formula	system	method	remark	result
Ti on Cu sites at the (211) twin boundary in θ-CuAl2	one solute atom per 0.74 nm²	RPBE	not checked against measurements; a lower, rearranged form isn't counted	Rice-Wang strengthening energy per solute atom (positive = strengthening, negative = embrittling), solute in its most stable site on either fracture surface -0.09 eV
clean Ti(0001) slab	etch step CH3F(g) → CH3 (on 3 Ti) + F (on 3 Ti) (CH3F breaking its C-F bond), 1.19 nm² cell	r2SCAN+rVV10	not checked against measurements; r2SCAN+rVV10's magnetism here may be an artefact	E(TS) − E(adsorbed state) 0.35 eV; ETS relative to the separated reactants -0.06 eV; transition-state energy relative to the final state, ETS − EFS 4.40 eV
decomposition of chemisorbed or physisorbed SiHF3 to surface-bound SiF3 and H on Co/Si-terminated CoSi(100)	-	optB88-vdW//rev-vdW-DF2	not checked against measurements	energy of reaction with all species adsorbed separately -0.06 eV
cyclo[C(CH3)(SiH)CHCHCHCH]* decomposition to adsorbed methylcyclopentadienyl and SiH* over Si-terminated PtSi(011) (indexed with b < a < c)	-	harmonic transition-state theory on rev-vdW-DF2	this method missed its lab check on barriers	base-10 logarithm of the forward reaction rate constant in s⁻¹ at 200 °C 7.3; base-10 logarithm of the forward reaction rate constant in s⁻¹ at 300 °C 8.4; base-10 logarithm of the forward reaction rate constant in s⁻¹ at 400 °C 9.2; common logarithm of the rate constant of the back reaction in s⁻¹ per site, at 300 °C and unit coverages 8.3